Simulation summary

Au₄In₅Mg₃ (P4̄3m, cubic) | HSE | bulk elastic modulus 70 GPa
CuNiP (F4̄3m, cubic) | GGA-PBEsol | bulk elastic modulus 172 GPa
TaW3 (Cmcm) | MACE-MPA-0 (machine-learned potential) | bulk elastic modulus 340 GPa
Hg₄Se₅TeZn₂ (P3m1, trigonal) | PET-OMAD-S (machine-learned potential) | bulk elastic modulus 50 GPa
Al₄SbSn (P4/mmm, tetragonal) | MACE-MPA-0 (machine-learned potential) | bulk elastic modulus 42 GPa
GeN₄SiSn (Imma, orthorhombic) | GGA-PBEsol | bulk elastic modulus 233 GPa
MnCoRhSn (Pmmm) | HSE (remark: doubtful: it relaxed to a cell whose proportions differ from the given one's by over 8%) | bulk elastic modulus 133 GPa
scheelite-type GeO₄Zr, at a pressure of 5 GPa | PET-OMAD-S (machine-learned potential) | bulk elastic modulus 240 GPa [expt.: GeO4Zr (I41/a) at ambient pressure: bulk modulus 238 GPa]
Y3RuZn2 (P4/mmm) | BEEF-vdW | bulk elastic modulus 72 GPa
CScSnZr (P6₃mc, hexagonal) | GGA-PBEsol | bulk elastic modulus 119 GPa
Al₃Cu₄Mo (P4/mmm, tetragonal) | SevenNet-0 (machine-learned potential) | bulk elastic modulus 143 GPa
CsKNa2C4 (Pmm2) | PET-OMat-S (machine-learned potential) | bulk elastic modulus 22 GPa